[HSE06 on r2SCAN geometries] amorphous form of InGaZnO4, O atom (bonded to 2 In and 1 Zn; 3.15 Å from the defect) at interstitial H (charge +1; as a hydroxyl; nearest metals Zn at 2.2 Å, Zn at 2.4 Å, Zn at 2.7 Å, In at 2.7 Å and In at 2.9 Å) (remark: such values missed their lab check; a learned potential made the glass): ¹⁷O NMR quadrupolar coupling parameter C_Q = 3.21 MHz